## MgMn(SeO₄)₂ (I4̄m2)
HSE results
calculated electronic band gap: 4.2 eV

## Rb2CeNpO6 (Fm-3m)
r2SCAN+U results
magnetic moment per atom: 0.0 μB/atom